Calculated properties

Calculations on a Si interstitial (Siᵢ) in 4H-SiC (4H polytype, charge +3, spin 1/2, about C3v symmetry, nucleus: Si with 4 C at 1.83 to 2.06 Å and 1 Si at 2.36 Å, 2.36 Å from the atom with the most spin, mean of 3 alike) with DFT-HSE06 (remark: this charge is never the stable one) yield a Voronoi spin population of the atom of 0.038 electrons, a l = 0 projected spin population in the atom's PAW sphere of 0.005 electrons, a Np↑ − Np↓ in the atom's PAW sphere of -0.003 electrons and a d-orbital spin population in the atom's PAW sphere of 0.017 electrons.